We ran LDA on rescaled PBEsol geometries on a large monolayer-high island on the (211) surface of tungsten (space group Im$\bar{3}$m, cubic) (unreconstructed, Wulff construction at T = 0 K with edges along [$\bar{1}$11], along [01$\bar{1}$] (the step of (111)-tilted vicinals) and along [0$\bar{1}$1] (the step of (100)-tilted vicinals)) (remark: the same calculation in r2SCAN+rVV10 missed its lab check; not converged with the slab's thickness or the k-mesh) and found that its island aspect ratio (maximum width/minimum width) is 1.99, its proportion of the island's total edge length in steps running along [$\bar{1}$11] is 63 %, its fraction of the island perimeter made up of steps along [01$\bar{1}$] (those of vicinal surfaces tilted toward (111)) is 18 % and its fraction of the island perimeter made up of steps along [0$\bar{1}$1] (those of vicinal surfaces tilted toward (100)) is 18 %.